Simulation summary

B2 Co1 Mn3 (Fmm2, No. 42)
functional: r²SCAN
mean separation ⟨d⟩ between cobalt and its 15 closest neighbors: 2.510 angstrom